According to r²SCAN+rVV10, a TiSe2 (0001) (P-3m1)/PbTiO3 (210) (P4mm) stack has a minimum atom–atom distance between film and substrate of 2.91 Å. At the r²SCAN+rVV10 level, C2/m Ni3Sn4(001) on I-42d CuInSe2(110) shows a minimum atom–atom distance between film and substrate of 2.41 Å and a dipole potential step across the interface of -0.32 eV. According to r²SCAN+rVV10, a Pd (110) (Fm-3m)/Tl2BeF4 (001) (Pnma) stack has a minimum atom–atom distance between film and substrate of 2.29 Å and a dipole potential step across the interface of 0.08 eV. At the r²SCAN+rVV10 level, an Y3Ge4 (001) (Cmcm)/KErTe2 (0001) (R-3m) stack shows a minimum atom–atom distance between film and substrate of 3.35 Å and a dipole potential step across the interface of 2.50 eV. At the r²SCAN+rVV10 level, R-3m Bi(0001) on R-3m KSmS2(10-11) shows a minimum atom–atom distance between film and substrate of 3.16 Å and a dipole potential step across the interface of 0.90 eV. According to r²SCAN+rVV10, a TiAlN2 (001) (P4/mmm) [rock salt (100)]/GeF2 (011) (P2_12_12_1) stack has a minimum atom–atom distance between film and substrate of 1.73 Å and a dipole potential step across the interface of -0.94 eV. At the r²SCAN+rVV10 level, an IrSi (010) (Pnma)/ZnSnP2 (101) (I-42d) stack shows a minimum atom–atom distance between film and substrate of 2.20 Å and a dipole potential step across the interface of 0.68 eV. According to r²SCAN+rVV10, a FePt (100) (P4/mmm)/CaCN2 (01-12) (R-3m) stack has a minimum atom–atom distance between film and substrate of 2.06 Å and a dipole potential step across the interface of 1.09 eV. According to r²SCAN+rVV10, a V (110) (Im-3m)/Bi4Ge3O12 (110) (I-43d) stack has a minimum atom–atom distance between film and substrate of 1.85 Å and a dipole potential step across the interface of 0.48 eV. At the r²SCAN+rVV10 level, a ScNi2 (111) (Fd-3m)/NaNO3 (0001) (R-3c) stack shows a minimum atom–atom distance between film and substrate of 1.81 Å and a dipole potential step across the interface of -0.11 eV. At the r²SCAN+rVV10 level, a ScS (100) (Fm-3m)/Cu2SiS3 (010) (Cc) stack shows a minimum atom–atom distance between film and substrate of 2.55 Å and a dipole potential step across the interface of -2.09 eV. At the r²SCAN+rVV10 level, a DyH2 (111) (Fm-3m)/MoTe2 (0001) (P6_3/mmc) stack shows a minimum atom–atom distance between film and substrate of 3.03 Å and a dipole potential step across the interface of -1.10 eV.